HSE gives a (010)-oriented surface of SrWO4 (P2/c) (film thickness 11.6 Å) a computed smallest direct gap of 5.416 eV.
GGA-PBEsol predicts that SnSi3C (R3m) has a bulk modulus of 94 GPa.
GGA-PBEsol gives a (110)-oriented surface of CoNiCu (P4mm) (film thickness 5.2 Å) a surface energy of 2.50 J/m².
vdW-DF2 gives Sb(Si) (site 3 of 5) in Si5C (P2/m) (1/20 substitution) (remark: doubtful: it includes the strain energy of another functional's geometry) a substitution energy of 1.53 eV.
GGA-PBEsol gives the (11-20) surface of Y2CF2 (P-3m1) (10.9 Å film) a computed smallest direct gap of 1.241 eV.
WC gives Au(Co) in delafossite PdCoO2 (1/7 substitution) a density of states within about 0.4 eV of the Fermi level of 0.448 states/eV per atom.
WC predicts that a (110)-oriented surface of Zr2AuAg (P4/mmm) (film thickness 4.3 Å) has a density of states within about 0.2 eV of the Fermi level of 1.756 states/eV per atom.
GGA-PBEsol gives Vac(Rh)^{×} (site 1 of 3) in Sr2Rh4AgSn3 (P-4m2) (30-atom supercell, referenced to the pure elements) a formation energy of 1.33 eV.